optB88-vdW run on Li₂TeBr₆ [P-31m, no. 162] finished: electron effective mass m* = 0.66 m_e
HLE16 run on KBa2TaO5 [Immm] (remark: doubtful) finished: electron effective mass m* = 1.26 m_e
EV93 run on CoVSi [F-43m, no. 216] finished: electron effective mass m* = 0.37 m_e
DFT (r2SCAN) run on Cs₃Fr₃H₂Cl₄ [C2/m, no. 12] finished: electron effective mass m* = 0.48 m_e
r2SCAN+D3(BJ) run on Sn₃HfZn₄O₁₂ [P-1, no. 2] finished: electron effective mass m* = 0.25 m_e
TPSS run on ScCdAsSe [R3m, no. 160] finished: electron effective mass m* = 0.20 m_e
TASK run on K2YO6I [Fm-3m] finished: electron effective mass m* = 0.54 m_e
DFT (r2SCAN) run on Al₄GeAs₂Se [I-42m, no. 121] finished: electron effective mass m* = 0.33 m_e
DFT (PBEsol) run on LiRbSe [P-6m2, no. 187] finished: electron effective mass m* = 0.27 m_e
WC run on KBrCl2 [R-3m] finished: electron effective mass m* = 1.05 m_e
MGGAC run on AuBO2 [Cc] finished: electron effective mass m* = 1.55 m_e
r2SCAN+rVV10 run on LiGeP [R3m, no. 160] finished: electron effective mass m* = 0.31 m_e
DFT (r2SCAN) run on Mg₂PbSeTe₂ [Cm, no. 8] finished: electron effective mass m* = 0.63 m_e
DFT (r2SCAN) run on YScN₂ [Pmmn, no. 59] (remark: doubtful) finished: electron effective mass m* = 0.22 m_e
DFT-LDA run on ordered ZnSe₀.₂₅Te₀.₇₅ [I-42m, no. 121] finished: electron effective mass m* = 0.09 m_e
TASK run on GaScGe2O7 [C2] finished: electron effective mass m* = 0.44 m_e